Simulation summary

* Mn₂IrZn₂PtAl₂ [#115]: HSEsol calculated band gap 0.00 eV
* Ir₃NiSi₂ [#69]: r²SCAN density of states within about 0.4 eV of the Fermi level 0.585 states/eV per atom, energy relative to the P-4m2 order 12.24 meV/atom
* NbRh₄Al₅ [#123]: r²SCAN energy of formation -1.01 eV/atom
* Hf₂TiMo₃C₂ [#156]: PBEsol energy of formation -0.19 eV/atom